First-principles data

| compound | symmetry | theory | real dielectric function ε1(633 nm) | ε2 at 633 nm |
|---|---|---|---|---|
| Sc6MgIn5 | Immm, #71 | r²SCAN | -2.0 | 23 |
| MgIn4Sn5 | P4/mmm, #123 | r²SCAN | -39 | 21 |
| Sr2Mg3Ga2 | C2/m, #12 | r²SCAN | -9.9 | 13 |
| Zr4IrBi2 | I4/mcm, #140 | r²SCAN | 6.4 | 20 |
| ScIr4Ge2 | P42/mnm, #136 | r²SCAN | 6.2 | 28 |
| Pt3InB | R-3m, #166 | r²SCAN | -1.2 | 16 |
| Ni3Zn4 | R-3m | r²SCAN | -7.0 | 12 |
| LaPt3P | P4mm, #99 | r²SCAN | -5.2 | 16 |
| Rh4PtGa5 | P4/mmm | r²SCAN | 0.67 | 12 |
| BaPd4Au8 | I4/mmm, #139 | r²SCAN | -3.6 | 14 |
| Sc9Ni5Ge8 | Immm | r²SCAN | 1.4 | 17 |
| BaAu12Al6 | R-3m, #166 | r²SCAN | -20 | 16 |
| VNiRuRh | Pmmm | r²SCAN | -16 | 53 |
| V5W4Zn | P4/mmm, #123 | r²SCAN | -2.8 | 24 |
| Cu8Ga2Si | C2/m, #12 | r²SCAN | -11 | 12 |
| Ca2Zn6Ga | P-3m1, #164 | r²SCAN | -19 | 16 |
| VRh3Pt2 | Cmmm, #65 | r²SCAN | -25 | 38 |
| T2-phase Ta5GeB2 | - | r²SCAN | 3.7 | 21 |
| Ca2FePdN | P4/mmm, #123 | r²SCAN | -0.71 | 18 |
| Pd2PtGa | Fmmm | r²SCAN | 1.2 | 30 |
| ScPt2In | P4/mmm | r²SCAN | -0.58 | 26 |
| La2Zn3In5 | Ibam, #72 | r²SCAN | -1.8 | 29 |
| Ca2Rh5GeSi2 | P4/mbm, #127 | r²SCAN | -0.22 | 20 |
| TaV2B4 | Immm, #71 | r²SCAN | -1.7 | 20 |